monoclinic ZrO2 (space group P21/c), Y on Zr's site, charge +1, spin 1, about C1 symmetry, nucleus: Zr with 7 O at 2.09 to 2.17 Å, 2.17 Å from the atom with the most spin | r2SCAN on HSE06 geometries (remark: a lower, rearranged state exists; the isotropic part lacks core polarization; in a test radical the isotropic part was over 25% off the all-electron value) | ⁹¹Zr dipolar hyperfine term T (A∥ = a_iso + 2T) 0.19 MHz